Calculated properties

Compound, Space group, System, Theory, Remark, Result
bare AlN(10-10), -, "ordered monolayer of the thiol C11H25NS (R-SH → RS* + H*, R = 11-aminoundecyl, H* on a surface anion), 4.32 molecules per nm², 2 per cell", r²SCAN+rVV10 on rev-vdW-DF2 geometries, this kind of calculation missed its lab check; such changes were mostly too negative, "work function change upon coating (vacuum level shift, no band bending) -0.55 eV"
GaF3(01-12) at its fivefold site, -, "reaction Ga(dmae)3* → Ga vacancy + Ga(dmae)3(g) (dmae = 2-dimethylaminoethoxide) at a top Ga atom (originally bonded to 5 F), 2.01 nm² cell", rev-vdW-DF2//r²SCAN+rVV10, not checked against measurements; a state may be metastable, etch product desorption energy 5.49 eV
inward diffusion of C at the TiN(100) surface, -, "1.4 C atoms/nm², from its most stable site on the surface to that up to 2.15 Å deep", rev-vdW-DF2, "not checked against measurements; run without spin, though it may be magnetic", "energy barrier for the entire pathway, neglecting zero-point vibrational energy 0.34 eV; barrier zero-point correction ΔZPE 0 eV; pre-exponential factor at 300 °C 4.1e+12 s⁻¹"
the reaction RhO(Cp)* → Rh(Cp)* + O* on Rh(100), -, -, r²SCAN+rVV10//rev-vdW-DF2, "the same calculation in rev-vdW-DF2 missed its lab check; a bond is so stretched that an adsorbate may be little more than its pieces; the barrier may be far too high, as the path may not begin at the reactant's lowest pose", E_a from the adsorbed reactant 0.67 eV
α-quartz GeO2, P3121, nickel interstitial (Ni(i)), DFT-HSE06, -, "d_min(Ni–O), q = +2 2.00 angstrom; d_min(Ni–O), q = +1 2.05 angstrom; d_min(Ni–O), q = 0 1.79 angstrom"
interstitial O near the interface of amorphous HfO2 on amorphous InGa3Zn2O8, -, "2.5 Å into the amorphous HfO2 from interface 1, bonded to 2 Hf + 1 O at charge +2, bonded to 3 Hf + 1 Zn at charge -2", DFT-r2SCAN, one site in one model; the defect moves or rebonds away from this site; its depth differs with its charge; the same calculation in HSE06 missed its lab check, defect effective U parameter centered on charge state +1 0.01 eV
a-InZnO (In:Zn = 1:5), -, "O atom (bonded to 4 Zn; 2.92 Å from the defect) at an O vacancy holding one H (charge -1; as H on metal; the missing O was bonded to 1 In and 3 Zn; nearest metals Zn at 1.9 Å, Zn at 2.0 Å, Zn at 2.1 Å, In at 2.6 Å and Zn at 3.1 Å)", HSE06 on r²SCAN geometries, "such values missed their lab check; a learned potential made the glass; metals trap two of the electrons, and in HSE06 such forms are almost never as stable as charge +1", ¹⁷O quadrupole coupling constant (C_Q) 0.69 MHz
zincblende ZnSe, -, "aluminum–lithium defect pair (Al(Zn)–Li(Zn)), charge 0, atom: Li with 4 Se at 2.46 to 2.51 Å, part of the defect", HSE06 ΔSCF on r²SCAN geometries, "such values missed their lab check, which had only other elements", Li 1s core-level shift with respect to Li_Zn in the -1 charge state 0.43 eV